Simulation summary

interstitial B at the metastable form of the coincidence interface of C54 TiSi2(001) with N-terminated wurtzite AlN(000-1), most stable interstitial site, one solute atom per 0.79 nm², matched at 4:9 surface cells, rotated by 0.1°, AlN strained by 2.5% and 1.9%, with a the shortest axis and c the longest; r2SCAN (remark: not checked against measurements; an idealized interface, with no sites tried inside the AlN; the clean interface may be only metastable); ΔE for moving the solute from an interstitial site in bulk TiSi2 to the segregation site (negative = downhill): -1.11 eV